We ran r²SCAN+rVV10 on stannite HgCu2SiTe4(001) surface and found that its surface energy is 0.5 J/m². When the (101) surface of tetraboron carbide (B4C) [Cc, no. 9] is calculated with r2SCAN meta-GGA (remark: may be polar), the surface energy is 3.4 J/m². We ran r2SCAN meta-GGA on the (0001) surface of BaIn2Pb2Sb2 (barium indium lead antimonide) [R-3m, no. 166] and found that its surface energy is 0.5 J/m². When the (100) surface of Fe2MnAl intermetallic [I4/mmm, no. 139] is calculated with r2SCAN meta-GGA, the surface energy is 1.9 J/m². When the (111) surface of beryllium monoxide (BeO) [Pa-3, no. 205] is calculated with r2SCAN meta-GGA, the surface energy is 0.3 J/m². When Ge2SiO6(210) surface [P4_2/mnm, no. 136] is calculated with r2SCAN meta-GGA, the surface energy is 1.5 J/m². We ran r2SCAN meta-GGA on the (111) surface of diiridium phosphide (Ir2P) [Fm-3m, no. 225] and found that its surface energy is 2.0 J/m². We ran r²SCAN+rVV10 on PoTeSe(105) surface [Pmn2_1, no. 31] (remark: may be polar) and found that its surface energy is 0.3 J/m². When the (100) surface of LiHgIn3Bi4 intermetallic [P-43m, no. 215] is calculated with r²SCAN+rVV10, the surface energy is 0.5 J/m². We ran r2SCAN meta-GGA on Ni3SiH(110) surface [Pm-3m, no. 221] (spin polarization neglected) and found that its surface energy is 1.7 J/m². When the (100) surface of Ho3Ru3InGa8 [Pm-3m] is calculated with r2SCAN meta-GGA, the surface energy is 1.5 J/m². We ran r2SCAN meta-GGA on the (11-24) surface of YCoSi (yttrium cobalt silicide) [P6_3/mmc, no. 194] and found that its surface energy is 1.5 J/m². When the (103) surface of PbHf2O2 (lead hafnium oxide) [I4/mmm, no. 139] is calculated with r2SCAN meta-GGA, the surface energy is 1.0 J/m². When the (310) surface of W4Si3 (tungsten silicide) [I-43d, no. 220] is calculated with r2SCAN meta-GGA, the surface energy is 2.1 J/m². When the (110) surface of Ca4ScO4N [I4/mmm] is calculated with r2SCAN meta-GGA, the surface energy is 0.8 J/m². We ran r2SCAN meta-GGA on the (112) surface of W3Al8 intermetallic [C2/m, no. 12] and found that its surface energy is 1.9 J/m².